DFT results

Sr-Ir-In compound Sr₆Ir₂In (space group Immm); DFT (r2SCAN); mean Bader charge (Sr): 1.13 e; mean Bader charge (Ir): -1.98 e; mean Bader charge (In): -2.17 e